formula & symmetry & case & theory & remark & μ(Re) at the transition state [μB] & relaxation volume ΔV_rel at the transition state [Å³] & minimum Re-Si distance at the transition state [Å] & minimum Re-W distance at the transition state [Å] \\
\hline
WSi₂ (tungsten silicide) & I4/mmm & rhenium diffusion via vacancies, substituting for W, as a complex with a vacant W site & r2SCAN & a structure wasn't relaxed in its final electronic state & 0 & 6.8 & 2.55 & 3.13 \\